First-principles data

short-circuited TiN(111)/Hf0.5Zr0.5O2(001)/TiN(111) capacitor with a polar Pca2_1 film and N-terminated electrodes, ordered-alloy film of 8 cation layers, rocksalt TiN strained to the film lattice, monodomain with sharp interfaces, P relative to cubic fluorite, 1/2 H added per outermost cation at the top interface, P directed away from the top electrode
functional: RPBE on r2SCAN+rVV10 geometries
remark: not checked against measurements; an electrode reconstructed
E_z in the film (+z along the out-of-plane polarization): 12.6 MV/cm

fluorinated m-HfO2(-111) (18.3 F/nm²), one impact of a neutral 50 eV Xe atom, normal incidence, aimed 0.1 Å from the highest Hf atom, on a line passing 0.54 Å from an F 1.8 Å above the top and 0.10 Å from an Hf at the top, slab at 0 K, depths below the host's highest atom, negative above it
functional: r2SCAN molecular dynamics
remark: one trajectory, not a mean
projectile depth at 1.3 fs: -5.32 Å
projectile depth at 8.9 fs: -4.67 Å
projectile depth at 16.5 fs: -4.02 Å
projectile depth at 24.3 fs: -3.37 Å
projectile depth at 33.9 fs: -2.68 Å
projectile depth at 44.3 fs: -2.05 Å

interstitial H near the SiO2/Si0.5Ge0.5(001) interface, with Si0.5Ge0.5 strained to match Si, 1.1 Å inside a-SiO2 from interface 2, Si coordination number 2 (q = +1) and 1 (q = -1)
functional: hybrid DFT (HSE06)
remark: one site in one model; its rebonding leaves an atom further out short of a bond; its depth differs with its charge; this method missed its lab check; includes rebonding
vertical trap level above E_V of Si0.5Ge0.5, charge state 0 → -1: 0.65 eV
E(q = -1, geometry of q = 0) − E(q = -1, relaxed geometry): 0.39 eV
ΔQ (0/-1): 7.4 amu^½ Å

the reaction Si3H8* → SiH3SiHSiH3* + H* on Ni/Si-terminated NiSi(111) precovered with 8.6 CO per nm², 1.16 nm² cell
functional: RPBE//rev-vdW-DF2
remark: the barrier may be too high, as the path starts above the reactants' lowest state; the surface itself rearranges; the layer rearranges into a higher form than its reference, and a lower one may exist
energy of the activated complex relative to the reactant in the gas phase: 3.03 eV